DFT results

Si(N) in ordered Ga₀.₁₂₅Al₀.₈₇₅N (Cm, monoclinic) (an ordered alloy, on the 2a site with 3 Al + 1 Ga neighbours at a mean 1.91 Å) was studied in r²SCAN (remark: this charge state isn't settled), where its nearest-neighbour distance dNN of Si (neighbour: Ga), charge 0 equals 2.20 Å, its off-center displacement of Si (charge state 0) equals 0.08 Å, its nearest-neighbour distance dNN of Si (neighbour: Ga), charge -1 equals 2.18 Å and its off-center displacement of Si (charge state -1) equals 0.03 Å.